{"compound": "Σ41 (910)[001] symmetric tilt grain boundary in bcc Nb", "method": "DFT-r2SCAN", "remark": "not checked against measurements; may depend on the cell's size", "work of separation [J/m²]": 4.30}